4H-SiC in P63mc, at 5 GPa by DFT (PBEsol) => volume change -2.134 %